## ordered Hf₀.₅Zr₀.₅O₂ [Pmmn], (010) facet, 3.5 Å film
PBE0@PBE results
IP: 7.53 eV

## vanadium diselenide (VSe₂) [P3̄m1], nanosheet, 4 layers
HSE03 results
remark: not the ground state
computed bandgap: 0.00 eV

## zinc oxide (ZnO), thin (101̄0)-oriented layer, about 8 Å thick, with Se for the outermost O
DFT (PBEsol) results
average nearest-neighbor distance: 2.022 Å
z_max − z_min of the atomic positions: 8.364 Å
substituent–host nearest-neighbor distance in the film: 2.331 Å

## Mg₃Sc [Pm3̄m], (111) facet, 10.3 Å film
DFT (r2SCAN) results
computed bandgap: 0.00 eV

## ordered Ge₀.₅Si₀.₅C [P4̄m2], Ga-for-Ge substitution (GaGe), 1 in 8
DFT (PBEsol) results
remark: doubtful
total magnetization of the cell: 0.252 μ_B
maximum local spin moment: 0.015 μ_B

## CoCu [P6̄m2], (112̄0) facet, 8.6 Å film
SevenNet-0 (machine-learned potential) results
surface energy: 1.85 J m⁻²

## wurtzite GaN [P63mc], Ta substituting for Ga, under +0.75% of biaxial strain in the (0001) plane, 1 in 18
DFT (PBE) results
lattice parameter along the a axis: 3.243 Å
lattice parameter c: 5.280 Å
avg. dopant–NN distance (4 neighbors): 2.028 Å
ΔV_atom/V_atom: 1.041 %

## tin antimonide (SnSb), thin (001)-oriented layer, about 9 Å thick, with Ga for the outermost Sn
DFT (PBEsol) results
work function: 4.63 eV